Compound & Symmetry & Method & Result \\
\hline
PdPt6Sc & P4/mmm & r2SCAN & nearest-neighbour Pd–Pt distance 2.78 angstrom; shortest Pt–Pt distance 2.78 angstrom; nearest-neighbour Sc–Pt distance 2.78 angstrom \\
Ca2CoPt3Ge4 & P-4m2 & r2SCAN & N(EF) including spin-orbit coupling 0.41 per eV per atom \\